First-principles data

| crystal | symmetry | method | line resistivity at 8 nm linewidth and 300 K (square cross-section, r2SCAN with any spin-orbit coupling correction) [uOhm cm] | electron transport relaxation time τtr at 300 K (Drude model, r2SCAN, incl. any SOC correction) [fs] | phonon contribution to the electrical resistivity at 77 K (Ziman formula) [uOhm cm] | r2SCAN plasma energy including any spin-orbit correction [eV] | d ln ρe-ph/dT at T = 300 K (r2SCAN, SOC-corrected where applicable) [% per K] | resistivity anisotropy ρ_max/ρ_min (r2SCAN, with any spin-orbit correction) |
|---|---|---|---|---|---|---|---|---|
| SrGa2 | P6/mmm | DFT-r2SCAN | 39.1 | 11.7 | 4.95 | 3.89 | 0.354 | 2.44 |